Relaxed structures from a DFT study of these cases:
- bis(cyclopentadienyl)ruthenium adsorbed on hydroxylated monoclinic HfO2(-111), with 2.3 terminal OH and 2.3 bridging OH per nm²
- the reaction O-H* + RuCp2 → O-Ru(C5H5)* + CpH (RuCp2 = bis(cyclopentadienyl)ruthenium) on hydroxylated monoclinic HfO2(-111), with 2.3 terminal OH and 2.3 bridging OH per nm²
- the reaction RuCp2 → Ru(C5H5)* + C5H5* (RuCp2 = bis(cyclopentadienyl)ruthenium) on hydroxylated monoclinic HfO2(-111), with 2.3 terminal OH and 2.3 bridging OH per nm²

They can include metastable forms and reference structures, such as a clean host or a free molecule. Learned potentials proposed many of the starting structures, and made any amorphous part.

A slab (C10H22Hf36O78Ru), relaxed in r2SCAN+rVV10 with the first 45 atoms held:
147
Lattice="11.8704 0 0 -4.9449 11.0328 0 0 0 32.5" pbc="T T F"
H 5.751 0.775 6.004
H 0.148 4.439 6
H 6.411 8.122 6.001
O 6.536 0.742 6.556
O 0.933 4.409 6.553
O 7.196 8.091 6.554
H 7.313 2.317 6.789
H 1.708 5.995 6.787
H -3.897 9.674 6.787
O 7.827 3.063 7.194
O 2.221 6.74 7.193
O -3.384 10.418 7.194
O 10.59 0.437 7.717
O 4.985 4.115 7.717
O -0.62 7.793 7.717
O 4.18 0.523 7.891
O -1.425 4.201 7.891
O 4.84 7.878 7.891
O 1.743 1.992 8.309
Hf 9.5 2.307 8.263
O 8.008 5.67 8.308
Hf 3.895 5.984 8.263
O 2.403 9.348 8.307
Hf -1.71 9.662 8.263
Hf 6.26 0.164 8.485
O 8.253 0.694 8.528
Hf 3.756 2.563 8.468
Hf 0.655 3.841 8.484
O 2.648 4.372 8.528
Hf -1.849 6.241 8.467
Hf 6.92 7.519 8.484
O -2.957 8.05 8.527
Hf 4.416 9.918 8.467
Hf 0.508 0.409 8.787
Hf 6.774 4.087 8.787
Hf 1.168 7.764 8.787
O 5.817 2.116 9.188
O 0.213 5.793 9.187
O 6.478 9.47 9.187
O -0.556 2.245 9.378
O 5.71 5.923 9.378
O 0.104 9.6 9.378
O 8.502 3.201 9.728
O 2.897 6.879 9.728
O -2.708 10.556 9.728
O 3.714 2.781 10.442
O -1.897 6.465 10.425
O 4.357 10.138 10.441
O 6.633 0.171 10.811
O 1.018 3.816 10.794
O 7.269 7.523 10.775
O 0.201 0.307 10.949
O 0.866 7.657 10.938
O 6.467 3.967 10.951
Hf 5.498 1.979 11.299
Hf -0.107 5.651 11.287
Hf 6.145 9.339 11.297
Hf 5.996 5.965 11.535
Hf 0.396 9.646 11.537
O 4.22 0.417 11.558
Hf -0.281 2.287 11.594
O -1.386 4.094 11.552
O 4.873 7.761 11.586
O 9.614 1.681 11.701
Hf 8.522 3.517 11.736
O 4.028 5.333 11.709
O -1.569 9.051 11.704
Hf 2.905 7.151 11.755
Hf -2.702 10.865 11.755
Hf 8.375 0.108 12.03
Hf 2.748 3.778 12.002
Hf -2.847 7.493 11.96
O 8.032 5.509 12.306
O 1.761 1.798 12.371
O 2.424 9.131 12.353
O 1.618 5.613 12.507
O -3.975 9.32 12.498
O 7.245 1.964 12.583
O -1.052 6.67 12.831
O 4.535 2.897 12.896
O 5.183 10.301 12.874
O -0.274 2.609 13.612
O 6.002 6.273 13.557
O 0.43 10.039 13.562
O 8.868 3.62 13.833
O 3.187 7.159 13.909
O -2.375 10.894 13.916
O -3.156 7.376 14.049
O 2.434 3.672 14.102
O 3.032 10.988 14.14
Hf 1.433 1.706 14.516
Hf 7.76 5.409 14.455
Hf 2.154 9.029 14.477
Hf 7.689 2.031 14.736
Hf 4.516 3.227 14.842
O 6.506 3.829 14.825
O -0.039 5.073 14.822
Hf 1.957 5.587 14.823
Hf -1.103 6.901 14.787
O 6.295 8.717 14.805
Hf -3.598 9.299 14.798
Hf 5.152 10.508 14.86
O 0.266 0.083 14.989
Hf 5.007 7.126 15.047
O 0.903 7.457 15.011
Hf -0.58 10.861 15.045
O 9.717 1.466 15.107
O 5.745 1.445 15.152
Hf -1.372 3.48 15.176
O 4.076 5.229 15.437
O -1.503 8.968 15.417
O 3.904 8.929 15.528
O 3.272 1.669 15.55
O -2.358 5.451 15.569
O 0.38 2.691 16.147
O 6.702 6.354 16.103
O 1.016 9.933 16.143
O 8.625 3.065 16.441
H 7.237 7.098 16.481
H 0.896 3.429 16.554
H 0.721 9.163 16.643
O -3.796 8.655 16.729
O 1.728 5.041 16.771
H 8.192 3.818 16.859
H -2.952 8.595 17.186
H 11.328 0.03 17.342
H 2.552 4.986 17.263
H 8.885 1.154 17.632
C 5.493 10.565 17.707
C 9.143 0.138 17.893
H 6.251 8.528 18.218
C 5.428 9.225 18.223
C 3.347 10.2 18.501
C 4.102 9.005 18.702
H 2.308 10.346 18.749
H 3.733 8.091 19.142
Ru 5.025 10.634 19.828
H 0.441 1.209 20.477
H 9.892 2.344 20.816
C 11.453 0.744 20.937
C 10.17 1.345 21.115
H 7.264 9.738 21.475
C 6.453 10.45 21.461
C 9.319 0.388 21.748
H 8.286 0.54 22.019
C 5.132 10.228 21.961
H 4.773 9.322 22.423

A slab (C10H22Hf36O78Ru), relaxed in r2SCAN+rVV10 with the first 45 atoms held:
147
Lattice="11.8704 0 0 -4.9449 11.0328 0 0 0 32.5" pbc="T T F"
H 5.751 0.775 6.004
H 0.148 4.439 6
H 6.411 8.122 6.001
O 6.536 0.742 6.556
O 0.933 4.409 6.553
O 7.196 8.091 6.554
H 7.313 2.317 6.789
H 1.708 5.995 6.787
H -3.897 9.674 6.787
O 7.827 3.063 7.194
O 2.221 6.74 7.193
O -3.384 10.418 7.194
O 10.59 0.437 7.717
O 4.985 4.115 7.717
O -0.62 7.793 7.717
O 4.18 0.523 7.891
O -1.425 4.201 7.891
O 4.84 7.878 7.891
O 1.743 1.992 8.309
Hf 9.5 2.307 8.263
O 8.008 5.67 8.308
Hf 3.895 5.984 8.263
O 2.403 9.348 8.307
Hf -1.71 9.662 8.263
Hf 6.26 0.164 8.485
O 8.253 0.694 8.528
Hf 3.756 2.563 8.468
Hf 0.655 3.841 8.484
O 2.648 4.372 8.528
Hf -1.849 6.241 8.467
Hf 6.92 7.519 8.484
O -2.957 8.05 8.527
Hf 4.416 9.918 8.467
Hf 0.508 0.409 8.787
Hf 6.774 4.087 8.787
Hf 1.168 7.764 8.787
O 5.817 2.116 9.188
O 0.213 5.793 9.187
O 6.478 9.47 9.187
O -0.556 2.245 9.378
O 5.71 5.923 9.378
O 0.104 9.6 9.378
O 8.502 3.201 9.728
O 2.897 6.879 9.728
O -2.708 10.556 9.728
O 3.7 2.765 10.434
O -1.907 6.444 10.433
O 4.361 10.128 10.441
O 6.618 0.147 10.793
O 1.008 3.824 10.783
O 7.271 7.508 10.789
O 0.205 0.298 10.941
O 6.471 3.976 10.939
O 0.866 7.655 10.938
Hf 5.495 1.975 11.297
Hf -0.115 5.653 11.294
Hf 6.143 9.34 11.31
Hf -0.268 2.276 11.546
Hf 5.998 5.956 11.542
Hf 0.394 9.634 11.545
O 4.225 0.414 11.614
O -1.381 4.091 11.615
O 4.883 7.769 11.619
O 9.628 1.681 11.685
O 4.021 5.359 11.674
O -1.586 9.037 11.675
Hf -2.698 10.85 11.75
Hf 8.512 3.495 11.751
Hf 2.905 7.171 11.751
Hf 8.371 0.113 12.007
Hf 2.756 3.796 11.981
Hf -2.851 7.473 11.982
O 1.771 1.795 12.353
O 8.035 5.474 12.351
O 2.431 9.148 12.359
O 7.241 1.949 12.509
O 1.627 5.624 12.5
O -3.974 9.307 12.512
O 4.55 3.008 12.844
O -1.055 6.685 12.845
O 5.208 10.352 12.882
O -0.273 2.547 13.575
O 5.99 6.219 13.573
O 0.377 9.889 13.574
O 8.801 3.539 13.919
O 3.189 7.184 13.91
O -2.401 10.883 13.917
O 2.428 3.66 14.081
O -3.181 7.336 14.081
O 3.081 11.009 14.108
Hf 1.471 1.683 14.504
Hf 7.736 5.361 14.509
Hf 2.125 9.029 14.507
O 5.589 1.394 14.728
O -0.011 5.074 14.741
Hf 7.589 1.934 14.803
Hf 4.493 3.21 14.807
Hf 1.982 5.603 14.799
Hf -1.113 6.89 14.808
O 6.259 8.748 14.786
Hf -3.617 9.284 14.79
Hf 5.143 10.57 14.877
O 0.251 0.099 14.997
Hf -1.262 3.47 15.034
O 6.502 3.778 14.996
Hf 4.999 7.137 15.031
O 0.899 7.449 15.011
Hf -0.597 10.826 15.034
O 9.659 1.588 15.383
O 4.056 5.245 15.412
O -1.545 8.926 15.401
O 3.26 1.664 15.579
O -2.343 5.346 15.577
O 3.902 8.975 15.558
O 0.428 2.726 16.093
O 6.679 6.384 16.104
O 1.08 10.075 16.102
H 0.943 3.483 16.485
H 7.205 7.13 16.493
H 1.591 10.839 16.483
O 7.285 1.362 16.722
O 1.702 5.013 16.733
O -3.867 8.672 16.728
H 6.032 9.63 17.149
H -3.058 8.635 17.246
H 8.058 1.28 17.29
H 2.503 4.963 17.26
C 5.554 10.427 17.711
H 0.277 0.906 17.834
C 11.178 0.572 18.165
H 3.518 9.615 18.21
C 4.272 10.371 18.361
C 10.315 1.252 19.072
C 9.109 0.491 19.202
H 10.533 2.181 19.576
H 7.181 7.726 19.639
H 8.257 0.749 19.812
Ru 5.846 10.297 19.852
C 6.913 8.476 20.367
H -3.188 9.85 20.352
C -4.166 9.606 20.738
H 4.89 7.81 21.059
C 5.696 8.526 21.113
C 6.974 10.356 21.711
C 5.732 9.688 21.942
H 0.38 0.23 22.191
H 4.962 10.002 22.629

A slab (C10H22Hf36O78Ru), relaxed in r2SCAN+rVV10 with the first 45 atoms held:
147
Lattice="11.8704 0 0 -4.9449 11.0328 0 0 0 32.5" pbc="T T F"
H 5.751 0.775 6.004
H 0.148 4.439 6
H 6.411 8.122 6.001
O 6.536 0.742 6.556
O 0.933 4.409 6.553
O 7.196 8.091 6.554
H 7.313 2.317 6.789
H 1.708 5.995 6.787
H -3.897 9.674 6.787
O 7.827 3.063 7.194
O 2.221 6.74 7.193
O -3.384 10.418 7.194
O 10.59 0.437 7.717
O 4.985 4.115 7.717
O -0.62 7.793 7.717
O 4.18 0.523 7.891
O -1.425 4.201 7.891
O 4.84 7.878 7.891
O 1.743 1.992 8.309
Hf 9.5 2.307 8.263
O 8.008 5.67 8.308
Hf 3.895 5.984 8.263
O 2.403 9.348 8.307
Hf -1.71 9.662 8.263
Hf 6.26 0.164 8.485
O 8.253 0.694 8.528
Hf 3.756 2.563 8.468
Hf 0.655 3.841 8.484
O 2.648 4.372 8.528
Hf -1.849 6.241 8.467
Hf 6.92 7.519 8.484
O -2.957 8.05 8.527
Hf 4.416 9.918 8.467
Hf 0.508 0.409 8.787
Hf 6.774 4.087 8.787
Hf 1.168 7.764 8.787
O 5.817 2.116 9.188
O 0.213 5.793 9.187
O 6.478 9.47 9.187
O -0.556 2.245 9.378
O 5.71 5.923 9.378
O 0.104 9.6 9.378
O 8.502 3.201 9.728
O 2.897 6.879 9.728
O -2.708 10.556 9.728
O 3.697 2.765 10.434
O -1.907 6.442 10.435
O 4.359 10.118 10.434
O 6.613 0.146 10.786
O 1.008 3.825 10.787
O 7.273 7.503 10.791
O 0.205 0.298 10.937
O 6.47 3.982 10.94
O 0.866 7.652 10.938
Hf 5.491 1.978 11.294
Hf -0.113 5.654 11.295
Hf 6.153 9.331 11.294
Hf -0.268 2.275 11.546
Hf 0.392 9.63 11.542
O 4.224 0.412 11.614
O -1.379 4.091 11.621
Hf 5.994 5.959 11.571
O 4.884 7.768 11.617
O 9.625 1.682 11.674
Hf 8.509 3.498 11.75
O 4.021 5.356 11.683
O -1.587 9.036 11.675
Hf 2.911 7.169 11.755
Hf -2.699 10.849 11.751
Hf 8.362 0.121 11.981
Hf 2.754 3.792 11.984
Hf -2.851 7.474 11.987
O 1.769 1.79 12.355
O 8.03 5.474 12.359
O 2.432 9.143 12.355
O 7.235 1.958 12.495
O 1.633 5.628 12.508
O -3.977 9.305 12.511
O 4.549 3.003 12.842
O -1.051 6.685 12.844
O 5.22 10.361 12.845
O -0.283 2.522 13.578
O 5.979 6.235 13.609
O 0.38 9.891 13.569
O 8.805 3.519 13.919
O 3.209 7.189 13.94
O -2.405 10.876 13.922
O 8.026 0 14.063
O 2.419 3.648 14.078
O -3.172 7.339 14.084
Hf 1.471 1.677 14.514
Hf 7.731 5.358 14.508
Hf 2.127 9.033 14.498
O 5.599 1.387 14.741
O -0.004 5.064 14.739
Hf 7.59 1.926 14.799
Hf 4.494 3.206 14.804
Hf 1.994 5.595 14.796
Hf -1.105 6.882 14.805
O 6.267 8.749 14.81
Hf -3.612 9.278 14.811
Hf 5.159 10.581 14.803
O 0.253 0.092 15.018
Hf -1.259 3.466 15.033
O 6.507 3.767 15.001
O 0.909 7.44 15.016
Hf -0.596 10.821 15.031
Hf 4.995 7.165 15.119
O 9.662 1.57 15.416
O 4.06 5.212 15.397
O -1.528 8.92 15.403
O 3.918 9.06 15.493
O 3.264 1.66 15.576
O -2.336 5.338 15.569
O 0.414 2.708 16.099
O 6.735 6.366 16.102
O 1.08 10.069 16.094
H 0.933 3.464 16.49
H 7.266 7.099 16.502
H 1.604 10.823 16.478
O 7.312 1.319 16.731
O 1.702 4.977 16.73
O -3.813 8.681 16.757
H 8.125 1.258 17.24
H 2.507 4.886 17.247
H -2.967 8.63 17.211
H 4.644 6.184 17.66
H 2.092 7.086 17.917
C 4.34 7.201 17.878
C 2.99 7.664 18.077
H 6.308 8.288 18.122
C 5.231 8.292 18.191
C 3.053 9.027 18.484
C 4.425 9.413 18.552
H 2.204 9.66 18.685
H 4.801 10.386 18.832
Ru 4.076 7.775 19.957
H 4.799 5.148 21.001
H 2.254 5.969 21.348
C 4.487 6.13 21.322
C 3.139 6.565 21.503
C 5.352 7.222 21.633
H 6.43 7.21 21.591
C 3.17 7.929 21.925
C 4.538 8.336 22.005
H 2.312 8.544 22.149
H 4.894 9.311 22.299

A slab (C10H22Hf36O78Ru), relaxed in r2SCAN+rVV10 with the first 45 atoms held:
147
Lattice="11.8704 0 0 -4.9449 11.0328 0 0 0 32.5" pbc="T T F"
H 5.751 0.775 6.004
H 0.148 4.439 6
H 6.411 8.122 6.001
O 6.536 0.742 6.556
O 0.933 4.409 6.553
O 7.196 8.091 6.554
H 7.313 2.317 6.789
H 1.708 5.995 6.787
H -3.897 9.674 6.787
O 7.827 3.063 7.194
O 2.221 6.74 7.193
O -3.384 10.418 7.194
O 10.59 0.437 7.717
O 4.985 4.115 7.717
O -0.62 7.793 7.717
O 4.18 0.523 7.891
O -1.425 4.201 7.891
O 4.84 7.878 7.891
O 1.743 1.992 8.309
Hf 9.5 2.307 8.263
O 8.008 5.67 8.308
Hf 3.895 5.984 8.263
O 2.403 9.348 8.307
Hf -1.71 9.662 8.263
Hf 6.26 0.164 8.485
O 8.253 0.694 8.528
Hf 3.756 2.563 8.468
Hf 0.655 3.841 8.484
O 2.648 4.372 8.528
Hf -1.849 6.241 8.467
Hf 6.92 7.519 8.484
O -2.957 8.05 8.527
Hf 4.416 9.918 8.467
Hf 0.508 0.409 8.787
Hf 6.774 4.087 8.787
Hf 1.168 7.764 8.787
O 5.817 2.116 9.188
O 0.213 5.793 9.187
O 6.478 9.47 9.187
O -0.556 2.245 9.378
O 5.71 5.923 9.378
O 0.104 9.6 9.378
O 8.502 3.201 9.728
O 2.897 6.879 9.728
O -2.708 10.556 9.728
O 3.698 2.766 10.436
O -1.906 6.445 10.435
O 4.358 10.119 10.434
O 6.613 0.149 10.786
O 1.007 3.825 10.787
O 7.274 7.501 10.788
O 0.206 0.3 10.938
O 6.471 3.976 10.939
O 0.865 7.655 10.939
Hf 5.49 1.977 11.297
Hf -0.115 5.655 11.297
Hf 6.152 9.331 11.297
Hf -0.268 2.276 11.546
Hf 5.999 5.953 11.547
Hf 0.392 9.632 11.548
O 4.225 0.413 11.617
O -1.38 4.09 11.62
O 4.887 7.767 11.623
O 9.624 1.683 11.674
O 4.02 5.358 11.674
O -1.583 9.036 11.681
Hf 8.511 3.494 11.753
Hf 2.907 7.171 11.751
Hf -2.698 10.85 11.752
Hf 8.361 0.12 11.984
Hf 2.755 3.797 11.987
Hf -2.85 7.473 11.989
O 1.769 1.794 12.356
O 8.037 5.469 12.358
O 2.432 9.149 12.353
O 7.235 1.95 12.507
O 1.632 5.629 12.503
O -3.97 9.306 12.499
O 4.551 3.007 12.849
O -1.057 6.681 12.849
O 5.213 10.37 12.842
O -0.283 2.531 13.579
O 5.983 6.196 13.58
O 0.387 9.9 13.579
O 8.801 3.52 13.925
O 3.2 7.201 13.922
O -2.408 10.883 13.928
O 2.423 3.659 14.084
O -3.188 7.327 14.088
O 3.089 11.013 14.083
Hf 1.471 1.682 14.509
Hf 7.735 5.354 14.514
Hf 2.138 9.037 14.502
O -0.01 5.065 14.741
O 6.251 8.741 14.709
O 5.594 1.389 14.753
Hf 7.588 1.923 14.809
Hf 4.494 3.211 14.813
Hf 1.985 5.603 14.809
Hf -1.114 6.882 14.813
Hf -3.619 9.277 14.809
Hf 5.159 10.564 14.807
O 0.242 0.095 15.006
Hf -1.259 3.463 15.042
O 6.508 3.769 15.017
Hf 5.008 7.145 15.033
O 0.904 7.452 14.996
Hf -0.601 10.814 15.048
O 9.66 1.565 15.414
O 4.058 5.244 15.407
O -1.543 8.912 15.37
O 3.263 1.666 15.572
O -2.345 5.333 15.577
O 3.928 9.018 15.575
O 0.419 2.709 16.102
O 6.687 6.4 16.103
O 1.097 10.063 16.09
H 0.932 3.457 16.508
H 7.193 7.155 16.502
H 1.606 10.811 16.503
O 7.3 1.329 16.742
O 1.693 5.02 16.733
O 7.929 8.741 16.728
H 0.211 8.216 17.248
H 8.096 1.29 17.279
H 2.467 4.988 17.302
H 2.158 0.127 17.409
H -3.224 8.815 17.376
H -2.213 7.054 17.748
C -0.207 7.97 18.211
H 4.6 0.903 18.313
C 2.522 0.055 18.423
C -1.489 7.394 18.476
C 3.794 0.488 18.903
Ru -1.393 9.39 19.384
C 0.434 8.205 19.462
H -4.199 10.246 19.488
C -3.191 10.627 19.536
H 1.412 8.64 19.595
C -1.64 7.282 19.892
C 3.811 0.301 20.319
H -2.501 6.883 20.407
C -0.451 7.784 20.502
C -2.396 10.788 20.71
H 4.634 0.533 20.977
H -0.258 7.841 21.563
H -2.693 10.538 21.717

A slab (C10H22Hf36O78Ru), relaxed in r2SCAN+rVV10 with the first 45 atoms held:
147
Lattice="11.8704 0 0 -4.9449 11.0328 0 0 0 32.5" pbc="T T F"
H 5.751 0.775 6.004
H 0.148 4.439 6
H 6.411 8.122 6.001
O 6.536 0.742 6.556
O 0.933 4.409 6.553
O 7.196 8.091 6.554
H 7.313 2.317 6.789
H 1.708 5.995 6.787
H -3.897 9.674 6.787
O 7.827 3.063 7.194
O 2.221 6.74 7.193
O -3.384 10.418 7.194
O 10.59 0.437 7.717
O 4.985 4.115 7.717
O -0.62 7.793 7.717
O 4.18 0.523 7.891
O -1.425 4.201 7.891
O 4.84 7.878 7.891
O 1.743 1.992 8.309
Hf 9.5 2.307 8.263
O 8.008 5.67 8.308
Hf 3.895 5.984 8.263
O 2.403 9.348 8.307
Hf -1.71 9.662 8.263
Hf 6.26 0.164 8.485
O 8.253 0.694 8.528
Hf 3.756 2.563 8.468
Hf 0.655 3.841 8.484
O 2.648 4.372 8.528
Hf -1.849 6.241 8.467
Hf 6.92 7.519 8.484
O -2.957 8.05 8.527
Hf 4.416 9.918 8.467
Hf 0.508 0.409 8.787
Hf 6.774 4.087 8.787
Hf 1.168 7.764 8.787
O 5.817 2.116 9.188
O 0.213 5.793 9.187
O 6.478 9.47 9.187
O -0.556 2.245 9.378
O 5.71 5.923 9.378
O 0.104 9.6 9.378
O 8.502 3.201 9.728
O 2.897 6.879 9.728
O -2.708 10.556 9.728
O 3.697 2.784 10.441
O -1.889 6.459 10.442
O 4.368 10.143 10.424
O 6.609 0.17 10.773
O 1.028 3.848 10.813
O 7.285 7.494 10.795
O 0.204 0.302 10.939
O 6.467 3.985 10.949
O 0.861 7.645 10.95
Hf 5.485 1.984 11.294
Hf -0.108 5.657 11.298
Hf 6.158 9.329 11.287
Hf -0.265 2.291 11.542
O 4.88 7.771 11.546
Hf 0.39 9.644 11.535
O 4.212 0.406 11.58
O -1.385 4.093 11.557
Hf 5.984 5.966 11.593
O 9.642 1.696 11.708
O 4.008 5.359 11.703
Hf 2.917 7.198 11.733
O -1.574 9.009 11.713
Hf 8.508 3.511 11.756
Hf -2.7 10.829 11.755
Hf 8.363 0.139 11.959
Hf 2.769 3.786 12.029
Hf -2.856 7.454 12.003
O 2.425 9.189 12.301
O 1.76 1.774 12.355
O 8.027 5.478 12.37
O 7.234 1.967 12.5
O -3.984 9.289 12.506
O 1.639 5.646 12.582
O 5.203 10.338 12.83
O 4.523 2.943 12.871
O -1.07 6.564 12.902
O -0.235 2.687 13.573
O 5.995 6.29 13.612
O 0.403 9.967 13.556
O 3.27 7.308 13.827
O 8.832 3.547 13.915
O -2.4 10.834 13.909
O 8.051 0.025 14.047
O 2.374 3.64 14.136
O -3.169 7.348 14.104
Hf 1.489 1.661 14.48
Hf 7.701 5.383 14.514
Hf 2.16 9.095 14.451
Hf 2.089 5.719 14.724
O 5.632 1.37 14.822
Hf 7.614 1.949 14.794
Hf -1.084 6.907 14.847
O 0.902 7.515 14.8
O 6.228 8.751 14.825
Hf -3.647 9.264 14.817
Hf 5.165 10.587 14.786
O 0.24 0.096 14.94
Hf 4.488 3.159 14.851
O 6.528 3.764 14.994
Hf -0.595 10.805 15.048
Hf -1.237 3.497 15.065
O 4.108 5.153 15.101
O 0.156 5.14 15.215
Hf 4.895 7.167 15.174
O 9.708 1.623 15.395
O -1.523 8.905 15.44
O 3.237 1.586 15.54
O -2.326 5.338 15.549
O 3.908 9.133 15.569
O 0.393 2.573 16.137
O 1.099 10.029 16.104
O 6.643 6.366 16.15
O 3.014 6.755 16.436
H 1.638 10.767 16.486
H 7.158 7.106 16.555
O 7.438 1.289 16.727
H 0.958 3.126 16.688
H 2.586 7.516 16.843
O -3.876 8.718 16.764
H 8.289 1.226 17.17
H 5.385 4.166 17.273
H -3.054 8.67 17.261
C 4.626 3.505 17.678
H 2.836 4.846 17.767
C 3.266 3.877 17.976
H 5.756 1.615 18.052
C 4.831 2.164 18.154
C 2.643 2.763 18.621
C 3.605 1.711 18.721
H 1.623 2.716 18.972
H 3.429 0.738 19.155
Ru 4.323 3.456 19.825
H 6.454 5.378 20.327
C 5.713 4.786 20.842
H 3.936 6.145 20.893
C 4.376 5.191 21.138
H 6.793 2.87 21.261
C 5.891 3.457 21.334
C 3.725 4.111 21.81
C 4.663 3.039 21.932
H 2.708 4.108 22.168
H 4.476 2.084 22.398

A slab (C10H22Hf36O78Ru), relaxed in r2SCAN+rVV10 with the first 45 atoms held:
147
Lattice="11.8704 0 0 -4.9449 11.0328 0 0 0 32.5" pbc="T T F"
H 5.751 0.775 6.004
H 0.148 4.439 6
H 6.411 8.122 6.001
O 6.536 0.742 6.556
O 0.933 4.409 6.553
O 7.196 8.091 6.554
H 7.313 2.317 6.789
H 1.708 5.995 6.787
H -3.897 9.674 6.787
O 7.827 3.063 7.194
O 2.221 6.74 7.193
O -3.384 10.418 7.194
O 10.59 0.437 7.717
O 4.985 4.115 7.717
O -0.62 7.793 7.717
O 4.18 0.523 7.891
O -1.425 4.201 7.891
O 4.84 7.878 7.891
O 1.743 1.992 8.309
Hf 9.5 2.307 8.263
O 8.008 5.67 8.308
Hf 3.895 5.984 8.263
O 2.403 9.348 8.307
Hf -1.71 9.662 8.263
Hf 6.26 0.164 8.485
O 8.253 0.694 8.528
Hf 3.756 2.563 8.468
Hf 0.655 3.841 8.484
O 2.648 4.372 8.528
Hf -1.849 6.241 8.467
Hf 6.92 7.519 8.484
O -2.957 8.05 8.527
Hf 4.416 9.918 8.467
Hf 0.508 0.409 8.787
Hf 6.774 4.087 8.787
Hf 1.168 7.764 8.787
O 5.817 2.116 9.188
O 0.213 5.793 9.187
O 6.478 9.47 9.187
O -0.556 2.245 9.378
O 5.71 5.923 9.378
O 0.104 9.6 9.378
O 8.502 3.201 9.728
O 2.897 6.879 9.728
O -2.708 10.556 9.728
O 3.7 2.765 10.434
O -1.907 6.445 10.433
O 4.361 10.128 10.441
O 6.618 0.147 10.793
O 1.007 3.824 10.783
O 7.271 7.508 10.789
O 0.205 0.298 10.941
O 6.471 3.976 10.939
O 0.865 7.655 10.938
Hf 5.494 1.975 11.297
Hf -0.115 5.653 11.294
Hf 6.143 9.34 11.31
Hf -0.268 2.276 11.546
Hf 5.998 5.956 11.542
Hf 0.394 9.634 11.545
O 4.225 0.414 11.614
O -1.381 4.091 11.614
O 4.882 7.769 11.619
O 9.628 1.681 11.685
O 4.02 5.359 11.673
O -1.586 9.037 11.675
Hf -2.698 10.85 11.75
Hf 8.512 3.495 11.751
Hf 2.905 7.171 11.751
Hf 8.371 0.113 12.007
Hf 2.756 3.797 11.981
Hf -2.851 7.474 11.982
O 1.771 1.795 12.353
O 8.034 5.474 12.351
O 2.431 9.147 12.359
O 7.241 1.949 12.509
O 1.627 5.624 12.499
O -3.974 9.307 12.512
O 4.55 3.009 12.843
O -1.055 6.684 12.845
O 5.208 10.351 12.882
O -0.274 2.546 13.575
O 5.99 6.219 13.573
O 0.377 9.888 13.574
O 8.801 3.539 13.919
O 3.189 7.184 13.911
O -2.401 10.883 13.917
O 2.428 3.66 14.081
O -3.182 7.336 14.081
O 3.081 11.008 14.108
Hf 1.471 1.683 14.504
Hf 7.736 5.361 14.509
Hf 2.124 9.029 14.507
O 5.588 1.394 14.726
O -0.012 5.074 14.742
Hf 7.588 1.935 14.801
Hf 4.492 3.21 14.807
Hf 1.982 5.603 14.8
Hf -1.113 6.889 14.808
O 6.258 8.748 14.786
Hf -3.617 9.284 14.79
Hf 5.142 10.57 14.878
O 0.251 0.099 14.995
Hf -1.263 3.469 15.035
O 6.501 3.778 14.995
Hf 4.999 7.137 15.031
O 0.899 7.449 15.012
Hf -0.597 10.826 15.033
O 9.657 1.588 15.385
O 4.056 5.244 15.412
O -1.545 8.925 15.402
O 3.259 1.664 15.579
O -2.344 5.346 15.577
O 3.902 8.975 15.559
O 0.428 2.724 16.093
O 6.678 6.384 16.104
O 1.08 10.076 16.102
H 0.942 3.481 16.487
H 7.205 7.13 16.493
H 1.591 10.842 16.481
O 7.28 1.364 16.721
O 1.701 5.013 16.734
O -3.868 8.673 16.728
H 6.024 9.619 17.149
H -3.06 8.636 17.247
H 8.055 1.281 17.288
H 2.503 4.963 17.261
C 5.562 10.429 17.706
H 0.328 0.857 17.848
C 11.215 0.554 18.165
H 3.499 9.676 18.186
C 4.273 10.411 18.343
C 10.363 1.261 19.062
C 9.134 0.535 19.18
H 10.603 2.184 19.567
H 7.135 7.708 19.641
H 8.284 0.819 19.782
Ru 5.825 10.292 19.85
C 6.855 8.453 20.372
H -3.229 9.805 20.424
C -4.22 9.568 20.78
H 4.805 7.804 20.997
C 5.618 8.508 21.084
C 6.902 10.315 21.741
C 5.645 9.66 21.928
H 0.304 0.18 22.242
H 4.859 9.976 22.596
